PBEsol gives Ti substituting for La in LaCO (space group C2/m) (1 in 8) a length of lattice vector a of 6.921 angstrom, a lattice constant b of 3.877 angstrom, a c of 6.987 angstrom, a mean distance between the dopant and its 4 nearest neighbours of 1.992 angstrom and a relative change in volume per atom of -7.076 %.
PBEsol predicts that MgMnBi₂S₄Cl₂ (space group C2/m) (remark: not the ground state) has a calculated largest eigenvalue gap in the neighborhood of the Fermi level of 0.517 eV and a calculated gap between the highest occupied and lowest unoccupied levels of 0.517 eV.
PBEsol predicts that a (110) slab of Cr₂FeAl (space group F4̄3m) (8.0 Å thick) (remark: doubtful) has a mean nearest-neighbour distance of 2.342 angstrom, a film thickness (nucleus to nucleus) of 6.631 angstrom and a minimum interatomic distance of 2.228 angstrom.
r²SCAN+rVV10+SOC gives a neutral Y vacancy (V_Y) in YRh₃P (space group I4mm) (25 atoms per supercell) an electronic DOS in a window of about ±0.4 eV centered on the Fermi energy of 0.703 states/eV per atom.
HSE12s predicts that ZrVCu2Ge4 (space group P4mm) has an electronic DOS in a window of about ±0.4 eV centered on the Fermi energy of 0.214 states/eV per atom.
HSEsol predicts that the (100) surface of KLiZnTe2 (space group I-4m2) (8.7 Å film) has a calculated lowest direct bandgap of 2.047 eV.
HSE06 predicts that the neutral Li interstitial (Liᵢ) in RbCrO₃Cl (rubidium chlorochromate) (space group P2₁/c) (24 atoms per supercell) has a calculated largest eigenvalue gap in the neighborhood of the Fermi level of 2.009 eV, a calculated gap between the highest occupied and lowest unoccupied levels of 0.252 eV, a net μ_spin per cell of 1 μ_B and a max. atomic spin moment ms of 0.648 μ_B.
HSE06 gives Nb₅Ge₃ (space group Fmmm) an electronic DOS in a window of about ±0.4 eV centered on the Fermi energy of 0.338 states/eV per atom.
r2SCAN gives Mn₄FeNi₅ (space group P4/mmm) a calculated Eg of 0.00 eV.
TASK predicts that the neutral P self-interstitial (Pᵢ) in MgV₂P₂O₁₀ (space group C2/m) (30 atoms per supercell) has a net μ_spin per cell of 6.998 μ_B and a max. atomic spin moment ms of 2.337 μ_B.
r²SCAN+D3(BJ) predicts that a 2D slab of tellurobismuthite (bismuth telluride) (1 layer thick) has an ionization potential of 5.61 eV. When Bi2Te3 (R-3m) is measured, the ionisation energy is 5.3 eV (photoemission threshold).
optB88-vdW predicts that BaSr3Ir4 (space group Pm) (remark: doubtful: it includes the strain energy of another functional's geometry) has a mixing enthalpy with respect to Pnma BaIr and Pnma SrIr of 4.737 meV per atom.
PBEsol gives a neutral Si vacancy in CaSiF6 (space group Fm-3m) (32-atom cell, from the pure elements) an energy of formation of 21.19 eV.
r2SCAN gives Pd₄Pt₂CoAl₂ (space group Cm) (remark: doubtful: the cells may be in different spin or electronic states, so their differences needn't come from the stated change) a mixing enthalpy with respect to Fmmm Pd₆CoAl₂ and Fmmm Pt₆CoAl₂ of -3.804 meV per atom.
TM gives the (111) surface of Fe3Sn (space group Pm-3m) (6.5 Å film) a net magnetization of 1.74 μ_B/atom.
PET-OMat-S (machine-learned potential) predicts that a neutral S vacancy (site 2 of 2) in Pb6S2SeTe3 (space group C2) (36-atom cell, from the pure elements) has an energy of formation of 1.96 eV.
PBEsol+D3 predicts that a (100) slab of ordered Mg₀.₅Zn₀.₅O (space group Pna2₁) (11.3 Å thick) has a conduction band minimum below the vacuum level of 3.44 eV.
r2SCAN gives a neutral Te vacancy (3-fold site) in Cr4AlTe8 (space group F-43m) (26-atom cell, from the pure elements) an energy of formation of 1.50 eV.
r2SCAN gives a (010) slab of RbHgF₂Br (space group P2₁/m) (7.3 Å thick) a calculated Eg of 3.10 eV.
rev-vdW-DF2 gives a (010) slab of ordered Hf₀.₅Ti₁.₅Ga (space group Pmc2₁) (8.3 Å thick) a workfunction of 4.35 eV.
r²SCAN+SOC gives the (110) surface of Ta5W4Pt (space group P4/mmm) (9.1 Å film) (remark: doubtful: it includes the strain energy of another functional's geometry) a specific surface energy of 2.86 J m⁻².
r2SCAN predicts that the neutral H interstitial (Hᵢ) in SrFeO₂Cl (space group C2/m) (30 atoms per supercell) (remark: not the ground state) has a largest host-atom relaxation distance of 0.463 angstrom.
r2SCAN predicts that MnFeS₃ (space group P2₁/m) (remark: doubtful; without LO-TO splitting) has a highest Γ-point phonon frequency of 354 cm^-1.
TASK gives I substituting for Se (I_Se) (site 3 of 4) in a sheet of PtSSe (1-in-12 replacement) a calculated largest eigenvalue gap in the neighborhood of the Fermi level of 1.452 eV and a calculated gap between the highest occupied and lowest unoccupied levels of 0.000 eV.